Calculated properties

| formula | symmetry | system | functional | remark | harmonic mean of the directional hole effective masses [m_0] |
|---|---|---|---|---|---|
| C₈H₈N₂O₂ | C2/c | at a pressure of 4.5 GPa | BLYP+D3(BJ) | doubtful | 2.311 |
| Ag₂SiSe₃ | Cc | - | PBEsol | - | 0.211 |